formula  symmetry  system  functional  result
PtAu2  P-3m1  -  TM  N(E) within ~0.2 eV of E_F 0.415 states/eV per atom; mean Fermi speed 8.161 10⁵ m/s
FePt4Ni3  I4/mmm  (100) slab, 7.6 Å film  r2SCAN  N(E) within ~0.2 eV of E_F 0.896 states/eV per atom; spin polarization P close to the Fermi level -55.09 %; largest single-site spin moment (m_max) 3.544 Bohr magnetons
Fe  R-3m  (0001) surface, 13.5 Å film  HSE06  N(E) within ~0.2 eV of E_F 0.784 states/eV per atom
Ni2CuSb  -  (110) slab, about 10 Å thick, with Zn for the outermost Cu  PBEsol  N(E) within ~0.2 eV of E_F 0.582 states/eV per atom